We ran GGA-PBEsol on Ti3Fe2Cu (P4/mmm) and found that its R at 589 nm is 55.11 %, its absorption index k at 589 nm is 3.265 and its 193 nm refractive index is 0.782.

When the (001) surface of In2S2Se (C2/c) (8.9 Å film) is calculated with HSE, the γ_surf is -0.03 J m⁻².

When PtFe₃Zr₈ (C222) is calculated with GGA-PBEsol, the formation energy is -0.32 eV/atom.

When a neutral missing Ta atom (v_Ta) in Ni₇TaAs₂ (I4/mmm) (50 atoms per supercell) is calculated with vdW-DF2, the electronic density of states near the Fermi level (within about 0.4 eV) is 0.505 states/eV per atom.

When Y incorporated on the Sr sublattice (Y_Sr) (site 3 of 3) in Sc₄Sr₃O₉ (R3) (1/6 substitution) is calculated with r²SCAN, the substitution energy is 0.23 eV.

When Cr substituting for Ge in FeGe2 (I4/mcm) (1 in 16) is calculated with HSE, the electronic density of states near the Fermi level (within about 0.4 eV) is 0.253 states/eV per atom, the spin polarization P close to the Fermi level is 15.15 % and the largest single-site spin moment (m_max) is 3.377 μB.

We ran r²SCAN on Be₂₅As₂Te₂₇ (Imm2) (closely spaced impurity pair) and found that its shortest As···As pair distance d_min is 2.635 angstrom.

We ran GGA-PBEsol on Ni incorporated on the Cu sublattice (Ni_Cu) (site 3 of 5) in Cu₁₂Pt₃Rh (P4/mmm) (4.17% Ni doping) and found that its electronic density of states near the Fermi level (within about 0.4 eV) is 0.667 states/eV per atom.

We ran rev-vdW-DF2 on InSbO₃ (R-3) and found that its formation energy is -1.55 eV/atom.

When Pt₂IrBa₆ (R-3) is calculated with MS-PBEl, the electronic density of states near the Fermi level (within about 0.4 eV) is 0.649 states/eV per atom.

When a sheet of ordered WS₁.₅Te₀.₅ (C2/m) (1-layer) is calculated with BEEF-vdW (remark: doubtful), the harmonic mean of the directional hole effective masses is 0.503 m₀.

When a FeCuCa₂O₃S(100) slab (P4/nmm) (5.6 Å slab) is calculated with HISS (remark: doubtful: the run may have ended in a false, metastable or unconverged electronic or spin state), the computed Eg is 0.00 eV.